DFT results

crystal	symmetry	method	result
Co2Rh3	C2/m, #12	DFT-r2SCAN	electrons per atom (filled shells, Co 3d) 7.6; band centre from the Fermi level (filled shells, Co 3d) -2.94 eV; electrons per atom (filled shells, Rh 4d) 8.3; band centre from the Fermi level (filled shells, Rh 4d) -2.93 eV
CaZn6	Pnma, #62	DFT-r2SCAN	electrons per atom (filled shells, Zn 3d) 10; band centre from the Fermi level (filled shells, Zn 3d) -7.85 eV
La3Ga2CrO9	P-3m1, #164	r2SCAN+U	electrons per atom (filled shells, La 5d) 1.1; band centre from the valence band top (filled shells, La 5d) -3.62 eV; electrons per atom (filled shells, La 4f) 0.2; band centre from the valence band top (filled shells, La 4f) -2.67 eV; electrons per atom (filled shells, Ga 4s) 0.4; band centre from the valence band top (filled shells, Ga 4s) -7.28 eV
MgTi3	P-6m2	DFT-r2SCAN	electrons per atom (filled shells, Ti 3d) 3.0; band centre from the Fermi level (filled shells, Ti 3d) -1.22 eV
PdPtAu	C2/m, #12	DFT-r2SCAN	electrons per atom (filled shells, Pd 4d) 9.3; band centre from the Fermi level (filled shells, Pd 4d) -2.36 eV; electrons per atom (filled shells, Pt 5d) 9.0; band centre from the Fermi level (filled shells, Pt 5d) -2.78 eV; electrons per atom (filled shells, Au 5d) 9.7; band centre from the Fermi level (filled shells, Au 5d) -4.07 eV
BiScO3	C2/c	DFT-r2SCAN	electrons per atom (filled shells, O 2p) 5.0; band centre from the valence band top (filled shells, O 2p) -2.07 eV
BaLaMn2O5	P4/mmm, #123	r2SCAN+U	electrons per atom (filled shells, Ba 5p) 5.9; band centre from the Fermi level (filled shells, Ba 5p) -12.52 eV; electrons per atom (filled shells, La 5d) 1.2; band centre from the Fermi level (filled shells, La 5d) -4.29 eV; electrons per atom (filled shells, La 4f) 0.3; band centre from the Fermi level (filled shells, La 4f) -3.08 eV
LaZn2Ga2	P4/nmm	DFT-r2SCAN	electrons per atom (filled shells, Ga 4s) 1.3; band centre from the Fermi level (filled shells, Ga 4s) -6.43 eV; electrons per atom (filled shells, Ga 4p) 2.7; band centre from the Fermi level (filled shells, Ga 4p) -2.64 eV
Zr2Ni3Zn9	C2/c, #15	DFT-r2SCAN	electrons per atom (filled shells, Zr 4d) 3.7; band centre from the Fermi level (filled shells, Zr 4d) -2.01 eV; electrons per atom (filled shells, Ni 3d) 9.0; band centre from the Fermi level (filled shells, Ni 3d) -1.74 eV; electrons per atom (filled shells, Zn 3d) 10; band centre from the Fermi level (filled shells, Zn 3d) -7.36 eV
TlSr3RhO6	R-3c, #167	DFT-r2SCAN	electrons per atom (filled shells, O 2p) 5.1; band centre from the valence band top (filled shells, O 2p) -3.11 eV
Hg2PuF8	I-4, #82	r2SCAN+U	electrons per atom (filled shells, F 2p) 5.6; band centre from the valence band top (filled shells, F 2p) -2.72 eV
La3BiPN	P21/m	r2SCAN+rVV10	electrons per atom (filled shells, Bi 6p) 3.8; band centre from the Fermi level (filled shells, Bi 6p) -1.46 eV; electrons per atom (filled shells, P 3p) 3.8; band centre from the Fermi level (filled shells, P 3p) -2.22 eV; electrons per atom (filled shells, N 2p) 3.8; band centre from the Fermi level (filled shells, N 2p) -2.32 eV
Cs2PbCuF6	I4/mmm	r2SCAN+U	electrons per atom (filled shells, Cs 5p) 5.9; band centre from the valence band top (filled shells, Cs 5p) -6.56 eV; electrons per atom (filled shells, Pb 6s) 1.9; band centre from the valence band top (filled shells, Pb 6s) -5.34 eV; electrons per atom (filled shells, Pb 6p) 0.7; band centre from the valence band top (filled shells, Pb 6p) -4.44 eV
Ba2AlSn2F11	P32, #145	DFT-r2SCAN	electrons per atom (filled shells, Sn 5p) 0.9; band centre from the valence band top (filled shells, Sn 5p) -3.25 eV; electrons per atom (filled shells, F 2p) 5.7; band centre from the valence band top (filled shells, F 2p) -3.65 eV
Cu6CoO8	Fm-3m, #225	r2SCAN+U	electrons per atom (filled shells, Cu 3d) 9.2; band centre from the Fermi level (filled shells, Cu 3d) -4.45 eV; electrons per atom (filled shells, Co 3d) 7.2; band centre from the Fermi level (filled shells, Co 3d) -2.37 eV; electrons per atom (filled shells, O 2p) 5.1; band centre from the Fermi level (filled shells, O 2p) -4.00 eV
Sr3Au3Si	C2/m, #12	DFT-r2SCAN	electrons per atom (filled shells, Au 5d) 9.8; band centre from the Fermi level (filled shells, Au 5d) -4.77 eV; electrons per atom (filled shells, Si 3p) 3.7; band centre from the Fermi level (filled shells, Si 3p) -2.30 eV
BaRh4Sb2O12	I4/m, #87	DFT-r2SCAN	electrons per atom (filled shells, Sb 5p) 1.0; band centre from the valence band top (filled shells, Sb 5p) -6.52 eV; electrons per atom (filled shells, O 2p) 5.0; band centre from the valence band top (filled shells, O 2p) -4.63 eV
Y2FeIrGa4	Amm2, #38	DFT-r2SCAN	electrons per atom (filled shells, Y 4d) 2.1; band centre from the Fermi level (filled shells, Y 4d) -2.58 eV; electrons per atom (filled shells, Fe 3d) 6.7; band centre from the Fermi level (filled shells, Fe 3d) -2.64 eV; electrons per atom (filled shells, Ir 5d) 8.1; band centre from the Fermi level (filled shells, Ir 5d) -2.73 eV
Rb2AgMnS4	Fddd, #70	r2SCAN+rVV10	electrons per atom (filled shells, S 3p) 4.8; band centre from the valence band top (filled shells, S 3p) -2.63 eV
YFe2O4	P-1, #2	r2SCAN+U	electrons per atom (filled shells, Y 4d) 1.2; band centre from the valence band top (filled shells, Y 4d) -4.21 eV; electrons per atom (filled shells, Fe 3d) 5.9; band centre from the valence band top (filled shells, Fe 3d) -5.16 eV; electrons per atom (filled shells, O 2p) 5.1; band centre from the valence band top (filled shells, O 2p) -3.94 eV
NiRu2Ga3	P4/mmm, #123	DFT-r2SCAN	electrons per atom (filled shells, Ni 3d) 8.9; band centre from the Fermi level (filled shells, Ni 3d) -2.02 eV; electrons per atom (filled shells, Ru 4d) 7.5; band centre from the Fermi level (filled shells, Ru 4d) -2.13 eV; electrons per atom (filled shells, Ga 4s) 1.0; band centre from the Fermi level (filled shells, Ga 4s) -7.60 eV
TiCl3	C2/m, #12	r2SCAN+U+rVV10	electrons per atom (filled shells, Ti 3d) 2.4; band centre from the valence band top (filled shells, Ti 3d) -2.57 eV; electrons per atom (filled shells, Cl 3p) 5.4; band centre from the valence band top (filled shells, Cl 3p) -3.25 eV
BaAgP	P213, #198	r2SCAN+rVV10	electrons per atom (filled shells, Ba 5p) 6.0; band centre from the valence band top (filled shells, Ba 5p) -13.40 eV; electrons per atom (filled shells, Ag 4d) 9.8; band centre from the valence band top (filled shells, Ag 4d) -4.63 eV; electrons per atom (filled shells, P 3p) 4.6; band centre from the valence band top (filled shells, P 3p) -2.10 eV
Nb2MnGa3	R-3m	DFT-r2SCAN	electrons per atom (filled shells, Nb 4d) 4.3; band centre from the Fermi level (filled shells, Nb 4d) -2.02 eV; electrons per atom (filled shells, Mn 3d) 5.7; band centre from the Fermi level (filled shells, Mn 3d) -2.61 eV; electrons per atom (filled shells, Ga 4s) 0.9; band centre from the Fermi level (filled shells, Ga 4s) -7.68 eV
TlSr2YBr8	P2/m, #10	r2SCAN+rVV10	electrons per atom (filled shells, Tl 6s) 2.0; band centre from the valence band top (filled shells, Tl 6s) -3.28 eV; electrons per atom (filled shells, Tl 6p) 0.8; electrons per atom (filled shells, Y 4d) 1.6; electrons per atom (filled shells, Br 4p) 5.6; band centre from the valence band top (filled shells, Br 4p) -2.04 eV
MgZnNiMnTi4O12	P1, #1	r2SCAN+U	electrons per atom (filled shells, Zn 3d) 9.9; band centre from the valence band top (filled shells, Zn 3d) -5.35 eV; electrons per atom (filled shells, Ni 3d) 8.2; band centre from the valence band top (filled shells, Ni 3d) -3.42 eV; electrons per atom (filled shells, Mn 3d) 5.1; band centre from the valence band top (filled shells, Mn 3d) -2.21 eV
Rb2TlLaBr6	P21/c, #14	r2SCAN+rVV10	electrons per atom (filled shells, Rb 4p) 6.0; band centre from the valence band top (filled shells, Rb 4p) -9.43 eV; electrons per atom (filled shells, Tl 6s) 1.9; band centre from the valence band top (filled shells, Tl 6s) -3.19 eV; electrons per atom (filled shells, Tl 6p) 0.8; electrons per atom (filled shells, La 5d) 1.6
Ce3AgGeS7	P63, #173	DFT-r2SCAN	electrons per atom (filled shells, Ag 4d) 9.7; band centre from the valence band top (filled shells, Ag 4d) -4.76 eV; electrons per atom (filled shells, Ce 5d) 1.7; electrons per atom (filled shells, Ce 4f) 1.2; band centre from the valence band top (filled shells, Ce 4f) -0.24 eV; electrons per atom (filled shells, Ge 4s) 1.2
NaLa2CuS4	Cmcm, #63	r2SCAN+rVV10	electrons per atom (filled shells, La 5d) 1.9; electrons per atom (filled shells, La 4f) 0.2; band centre from the valence band top (filled shells, La 4f) -1.66 eV; electrons per atom (filled shells, Cu 3d) 9.7; band centre from the valence band top (filled shells, Cu 3d) -1.53 eV; electrons per atom (filled shells, S 3p) 4.8
Ag4Au3	C2/m, #12	DFT-r2SCAN	electrons per atom (filled shells, Ag 4d) 9.9; band centre from the Fermi level (filled shells, Ag 4d) -4.60 eV; electrons per atom (filled shells, Au 5d) 9.8; band centre from the Fermi level (filled shells, Au 5d) -4.24 eV
CaLaCo2Ge4	Amm2, #38	DFT-r2SCAN	electrons per atom (filled shells, Ge 4s) 1.4; band centre from the Fermi level (filled shells, Ge 4s) -8.74 eV; electrons per atom (filled shells, Ge 4p) 3.0; band centre from the Fermi level (filled shells, Ge 4p) -3.01 eV
C9H11BrN2O4	P21, #4	r2SCAN+rVV10	electrons per atom (filled shells, C 2p) 2.7; band centre from the valence band top (filled shells, C 2p) -4.33 eV; electrons per atom (filled shells, H 1s) 0.6; band centre from the valence band top (filled shells, H 1s) -5.51 eV; electrons per atom (filled shells, O 2p) 4.5; band centre from the valence band top (filled shells, O 2p) -3.28 eV